DFT results

Compound; Case; Functional; Remark; Fermi-level-independent charge state within the band gap of Si [e]
an O vacancy near the interface of SiO2 on Si(001) (model 3); 0.4 Å into the amorphous SiO2 from interface 1, at a site bonded to 2 Si; r²SCAN; "one site in one model; shallow levels aren't counted"; 0.00